[DFT-PBE] ZrCo6Ge6 in P6/mmm: E_form = -0.32 eV per atom